DFT results

At the LDA on r2SCAN+rVV10 geometries level, a shorted capacitor of polar (Pca21) ZrO2 (001) between Mo(110) electrodes (8 cation planes thick, bcc Mo strained to fit the film, abrupt single-domain model, polarization counted from cubic fluorite, with 1/2 O removed for each outermost cation at its top interface, polarized toward the top interface) (remark: not checked against measurements; includes any change in the interface's reconstruction) shows an energy change from the stoichiometric interface (relative to O2 at 0 K, uncorrected) of 4.81 eV per O removed.